LC-ωPBE-D3(BJ)/SMD//B3LYP-D4 gives the two-HF pathway for Si–N cleavage of the silicon nitride model cluster Si(NH2)3-NH2 in water (associative reaction path, 1 M etchant as a preformed complex, 3 added explicit waters) (remark: this method missed its lab check; ωB97M-V's Si-N barriers are far below those from measured etch rates) a Gibbs free energy barrier at 25 °C (largest rise from the reactants or any preceding minimum) of 46.6 kJ mol⁻¹ and a decadic logarithm of the Eyring–Polanyi rate per bond in s⁻¹ at 25 °C with the pre-formed etchant complex at 1 mol dm⁻³ of 4.6.